When B substituting for In in zinc-blende InP (F-43m) (1 in 16) is calculated with r2SCAN+rVV10, the calculated maximum bandgap in the neighbourhood of the Fermi energy is 1.081 eV and the calculated E_LUMO − E_HOMO is 1.081 eV. When undoped InP (zinc blende, F-43m) is measured, the band gap is 1.34 eV (300 K).

We ran DSH on a Ge atom occupying an O lattice site (GeO) (site 1 of 3) in Ta2O5 (Pmmn) (Ge doping level: 2.5%) (remark: doubtful) and found that its calculated maximum bandgap in the neighbourhood of the Fermi energy is 1.855 eV. Measurements on undoped Ta2O5 (phase not stated) find a band gap of 4.0 eV (approximate).

When a (100)-oriented surface of Sr4Sb2N (I4/mmm) (7.5 Å thick) is calculated with r2SCAN, the mean nearest-neighbour distance is 2.828 angstrom, the separation of the film's two opposite outermost atomic planes is 5.295 angstrom and the minimum nearest-neighbour distance is 2.505 angstrom.

When neutral Ru on the Cu site (RuCu) (site 1 of 8) in RuCu8Al3 (P3m1) (36-atom host supercell, chemical potentials taken from the elemental phases) is calculated with PBEsol (remark: doubtful), the energy of formation is 0.26 eV.

When a neutral vanadium-site vacancy (v_V) in V2Pd (Fd-3m) (supercell size: 24 atoms) is calculated with r2SCAN (remark: doubtful: the average over energy may be far from the value at the Fermi level itself, and can even change the other way), the mean density of states in a window of roughly ±0.4 eV centred on EF is 0.945 states/eV per atom.

We ran vdW-DF3-opt2 on a neutral Au-site vacancy (VAu) (6-fold site) in SrPdAu4 (P-6m2) (36-atom host supercell, chemical potentials taken from the elemental phases) (remark: doubtful: it includes the strain energy of another functional's geometry) and found that its energy of formation is 0.76 eV.

We ran r2SCAN on Si substituting for Al (next to 4 P) in Ga2AlNP2 (P3m1) (1 in 6) and found that its length of lattice vector a is 3.645 angstrom, its c-axis lattice parameter is 17.95 angstrom, its average bond length at the dopant site (4 nearest neighbors) is 2.233 angstrom and its relative change in volume per atom is 0.070 %.

We ran r2SCAN on a (010)-oriented surface of TiIr5 (Cmmm) (11.6 Å thick) and found that its mean density of states in a window of roughly ±0.2 eV centred on EF is 0.947 states/eV per atom.

When a (100)-oriented surface of Ti2In5 (P4/mbm) (5.0 Å thick) is calculated with r2SCAN, the workfunction is 3.94 eV.

When LaRu2SiAs (I4mm) is calculated with PBEsol (remark: without LO-TO splitting), the highest Γ-point phonon frequency is 378 cm-1.

When Na3PS4 (Pmn21) is calculated with r2SCAN, the heat of formation is -1.02 eV atom⁻¹.

When the (010) surface of In8GaBi2 (Immm) (8.0 Å film) is calculated with r2SCAN+SOC, the workfunction is 3.95 eV.

We ran HSE06 on the (001) surface of TiIrGe (Pnma) (11.0 Å film) (remark: doubtful: it includes the strain energy of another functional's geometry) and found that its surface energy is 2.32 J/m2.

We ran PET-MAD-S 1.6 (machine-learned potential) on a (001)-oriented surface of Ag8Al (I4/mmm) (8.1 Å thick) and found that its surface energy is 1.06 J/m2.

We ran LDA on a Li atom occupying a Ti lattice site (LiTi) in TiS3 (P21/m) (on 1 of 8 sublattice sites) (remark: doubtful: it includes the strain energy of another functional's geometry) and found that its substitution energy is 4.10 eV.

When a P atom occupying a Si lattice site (PSi) (site 4 of 7) in SnSi7 (Pmm2) (on 1 of 28 sublattice sites) is calculated with PET-OMAD-S (machine-learned potential), the substitution energy is 0.23 eV.

When a (110)-oriented surface of RhCo (I41/amd) (5.1 Å thick) is calculated with r2SCAN+rVV10, the magnetic moment is 1.59 μB/atom.

When a Zn atom occupying a Ga lattice site (ZnGa) in TiMo2GaC2 (P63/mmc) (on 1 of 8 sublattice sites) is calculated with HSE06, the mean density of states in a window of roughly ±0.4 eV centred on EF is 0.319 states/eV per atom.

When a (010)-oriented surface of Ta5Co (Cmmm) (19.9 Å thick) is calculated with BEEF-vdW, the workfunction is 4.81 eV.

We ran HSE12 on a sheet of Pb2Bi2S5 (P-3m1) (2 layers) and found that its conduction band minimum below the vacuum level is 5.07 eV.

When a (110)-oriented surface of W4Mo5 (I4/mmm) (6.7 Å thick) is calculated with r2SCAN, the mean density of states in a window of roughly ±0.2 eV centred on EF is 0.818 states/eV per atom.

When Ba2IrAuGe (P4/nmm) is calculated with PET-MAD-S 1.6 (machine-learned potential), the Voigt–Reuss–Hill shear modulus is 12.86 GPa, the modulus of elasticity (Hill average) is 34.48 GPa, the C11 is 80.25 GPa, the C12 is 31.22 GPa, the C13 is 18.02 GPa and the C33 is 46.55 GPa.

We ran optB86b-vdW on a Mo atom occupying a Ge lattice site (MoGe) in stannite-type Cu2HgGeS4 (on 1 of 5 sublattice sites) and found that its calculated maximum bandgap in the neighbourhood of the Fermi energy is 0.335 eV and its calculated E_LUMO − E_HOMO is 0.046 eV. Experiment gives undoped Cu2HgGeS4 (high-temperature orthorhombic, Pmn21) a band gap of 1.6 eV.

We ran evGW0@r2SCAN on a nanosheet of LiH2N (C2/c) (1-layer-thick film) (remark: doubtful) and found that its calculated minimum direct band gap is 6.667 eV.

When Ti6GaN (R-3) is calculated with PBEsol (remark: without LO-TO splitting), the highest Γ-point phonon frequency is 633 cm-1.

We ran HSE06 on Fe2CoPtNi2 (P4mm) and found that its magnetic moment is 1.67 μB/atom.

We ran r2SCAN on a Cl atom occupying a C lattice site (ClC) (next to 6 Ti) in Ti3TaGa2C2 (P3m1) (on 1 of 8 sublattice sites) (remark: doubtful) and found that its substitution energy is 1.80 eV.

We ran PBEsol on CaV2B6 (Immm) and found that its speed of sound (shear waves, polycrystal) is 6.529 km/s and its Debye temperature from elastic constants is 1010 K.

We ran PBEsol on a (110)-oriented surface of Y2NiF8 (C2/m) (11.0 Å thick) and found that its IP is 5.13 eV.

When HfIrIn (P-62m) is calculated with vdW-DF3-opt1 (remark: doubtful: it includes the strain energy of another functional's geometry), the heat of formation is -0.61 eV atom⁻¹.

We ran LDA on a Pb atom occupying a Sn lattice site (PbSn) in PdAgSn4 (P4/mmm) (on 1 of 16 sublattice sites) (remark: doubtful: it includes the strain energy of another functional's geometry) and found that its substitution energy is 0.29 eV.

When a neutral Ca-site vacancy (VCa) (next to 12 Ca) in Ca3La5 (P4/mmm) (La-rich case, periodic cell with 32 atoms) is calculated with WC (remark: doubtful: it includes the strain energy of another functional's geometry), the energy of formation is 1.85 eV.